DFT results

| Compound | Symmetry | Case | Theory | Result |
|---|---|---|---|---|
| Fe5B2 | Cmmm | (100) surface, 5.8 Å film | r2SCAN | surface formation energy 3.00 J/m² |
| RbHgBiBr6 | P312 | (11-20) surface, 11.0 Å film | mBEEF | ionization potential 7.17 eV |
| trigonal CoAuIn3 | #156 | - | PBEsol | elastic stiffness constant C33 192.1 GPa; elastic stiffness constant C44 45.45 GPa; Poisson's ratio from the Hill-averaged bulk and shear moduli 0.324; longitudinal sound velocity vl (polycrystalline) 3.933 km s⁻¹; vt (polycrystal) 2.008 km s⁻¹; ΘD (elastic) 250.1 K |
| monoclinic Y6AsSe5 | #12 | (010)-oriented surface, t_film = 12.1 Å | r2SCAN | surface formation energy 0.91 J/m² |
| Sc2PdAu | P4/mmm | - | PBEsol | density of states within about 0.4 eV of the Fermi energy 0.784 states/eV per atom |
| tetragonal CaRh4P3 | #123 | - | r2SCAN | cell length a 3.961 Å; unit-cell edge length c 7.630 Å |
| monoclinic In4AlP4Sb | #8 | neutral indium vacancy (site 2 of 4), 30-atom supercell, referenced to the pure elements | PET-OMat-S (machine-learned potential) | defect formation energy 3.44 eV |
| orthorhombic Hf3NiGe2 | #62 | (001)-oriented surface, t_film = 10.2 Å | r2SCAN | avg. NN distance rNN 2.522 Å; separation of the film's two opposite outermost atomic planes 9.031 Å; minimum distance between any two atoms 2.325 Å |